Computed values

Calculations on monoclinic Cu2SiS3 in Cc, #9 with PBEsol yield a mean interatomic distance between copper and its 4 nearest neighbouring atoms of 2.271 Å. With r2SCAN, we obtain for Sr2FeCuO4 in C2/m, #12 (periodic 2/2 multilayer) (remark: not the ground state) a mean interatomic distance between copper and its 4 nearest neighbouring atoms of 2.150 Å and a mean interatomic distance between iron and its 4 nearest neighbouring atoms of 1.833 Å.